## cubic Co4CdMgO8 (space group F-43m)
DFT-HSE06 results
calculated band-gap energy: 3.66 eV

## TlBiTe2, (11-20) film, about 11 Å thick, with Sc for the outermost Bi
DFT-PBEsol results
average distance from each atom to its closest neighbor: 3.003 angstrom
geometric thickness (center to center of the outermost atoms): 9.124 angstrom
minimum distance d_min from a substitution site to any atom in the rest of the slab: 2.792 angstrom

## monoclinic SnCuO2 (space group Pm)
SCAN results
DOS near EF (about ±0.4 eV): 0.334 states/eV per atom

## HfO2 (space group Pca21), (100) surface, 10.4 Å film
RPBE results
calculated lowest direct bandgap: 4.229 eV
experimental value: bulk HfO2 (phase not stated): smallest direct gap 5.9 eV